Calculated properties

1. W₂S₃Se (Pmc2₁, No. 26), sheet, 2 layers: GLLB-SC calculated VBM–CBM gap 1.77 eV
2. Pd3CuSn4 (P-3m1): MACE-MPA-0 (machine-learned potential) formation energy -0.39 eV per atom